Simulation summary

We ran TASK on tetragonal BaZrN<sub>2</sub> (P4/nmm) (under uniaxial strain of -1.5% in the [001] direction) (remark: doubtful) and found that its electron effective mass is 0.33 electron masses.

When trigonal Mg<sub>3</sub>Hg<sub>3</sub>Se<sub>4</sub>Te<sub>2</sub> (P3m1) is calculated with HSE06, the electron effective mass is 0.08 electron masses.

We ran r2SCAN on cubic NaPb<sub>4</sub>Ta<sub>3</sub>O<sub>12</sub> (Im-3m) (using the NaBa<sub>4</sub>Ta<sub>3</sub>O<sub>12</sub> cell parameters) and found that its electron effective mass is 0.29 electron masses.

We ran HSE06 on trigonal CaRhO<sub>6</sub>Br (P312) (using the SrRhO<sub>6</sub>Br cell parameters) and found that its electron effective mass is 1.24 electron masses.

When monoclinic C<sub>10</sub>H<sub>8</sub>I<sub>2</sub>N<sub>2</sub>Pt (C2/c) is calculated with HSE03 (remark: doubtful), the electron effective mass is 2.74 electron masses.

When triclinic C<sub>6</sub>H<sub>4</sub>F<sub>4</sub>Cl<sub>2</sub>N<sub>2</sub> (P-1) is calculated with r2SCAN+D3(BJ) (remark: doubtful), the electron effective mass is 4.92 electron masses.

When Pb4CdS2Se3 (R3m) is calculated with PBEsol (remark: doubtful), the electron effective mass is 0.13 electron masses.

When RbKCu4Cl4I2 (Pm) (+4.5% biaxial strain in the (100) plane, other dimensions held) is calculated with optB88-vdW, the electron effective mass is 0.37 electron masses.

When monoclinic SrZn<sub>5</sub>Te<sub>6</sub> (C2/m) is calculated with HSE06, the electron effective mass is 0.42 electron masses.

When tetragonal platinum(II) sulfide (ε<sub>biax</sub> = +1.5% in the (001) plane) is calculated with r2SCAN, the electron effective mass is 1.03 electron masses.

We ran HSE06+D3(BJ) on triclinic C<sub>12</sub>H<sub>12</sub>N<sub>2</sub>Te<sub>2</sub> (P-1) (remark: doubtful: the cell may not be fully relaxed) and found that its electron effective mass is 1.14 electron masses.

We ran r2SCAN on monoclinic GaAlBP<sub>3</sub> (Cm) (using the GaAlBAs<sub>3</sub> cell parameters) and found that its electron effective mass is 0.31 electron masses.

In the lab, Ar (Fm-3m) shows an electron mass of 0.5 m_e (solid, from Wannier series of Xe impurity, impurity exciton spectra). When fcc argon (Fm-3m) is calculated with MN15-L, the electron effective mass is 0.75 electron masses.

We ran vdW-DF-cx on trigonal Cd<sub>2</sub>Al<sub>2</sub>Te<sub>4</sub>Se (P-3m1) (remark: doubtful: the gap is so narrow that the bands may be inverted) and found that its electron effective mass is 0.10 electron masses.

We ran r2SCAN on monoclinic Ba<sub>2</sub>LaNbO<sub>6</sub> (C2/m) (+1.5% shear, axes [010] and [100]) and found that its electron effective mass is 0.82 electron masses.

When monoclinic Ba<sub>2</sub>CaMoO<sub>6</sub> (C2/m) is calculated with PBEsol (remark: doubtful), the electron effective mass is 0.85 electron masses.

When trigonal HfSnS<sub>4</sub> (P-3m1) (using the HfTiS<sub>4</sub> cell parameters) is calculated with HSE06+D3(BJ), the electron effective mass is 0.60 electron masses.

We ran LDA on tetragonal Hg<sub>2</sub>Cd<sub>5</sub>S<sub>7</sub> (I-4m2) and found that its electron effective mass is 0.07 electron masses.

When magnesium aluminate spinel ((110) plane strained biaxially by -1.5%, remaining dimensions unchanged) is calculated with SCAN, the electron effective mass is 0.40 electron masses.

We ran PBEsol on rhombohedral ordered Al<sub>0.4</sub>Ga<sub>0.6</sub>P<sub>0.8</sub>As<sub>0.2</sub> (R3m) and found that its electron effective mass is 0.35 electron masses.

We ran PBEsol on rhombohedral RbCN (R3m) and found that its electron effective mass is 0.85 electron masses.

When monoclinic C<sub>6</sub>HF<sub>2</sub>N<sub>3</sub>O<sub>6</sub> (C2) (P = 1.5 GPa) is calculated with PBEsol+D3(BJ) (remark: doubtful), the electron effective mass is 4.73 electron masses.

When orthorhombic K<sub>2</sub>MgI<sub>4</sub> (Cmmm) is calculated with rMGGAC, the electron effective mass is 0.45 electron masses.

We ran r2SCAN+D3(BJ) on monoclinic C<sub>8</sub>H<sub>18</sub>As<sub>2</sub>O<sub>4</sub> (C2/m) (P = 1 GPa) and found that its electron effective mass is 3.30 electron masses.